Simulation summary

formula	symmetry	case	method	remark	E_surf [J/m2]
Y2CdGa3Ge(1 1 2) surface	P21/m	-	r²SCAN	-	0.87
OsGaAl	Fdd2	(113) surface	r²SCAN	may be polar	2.05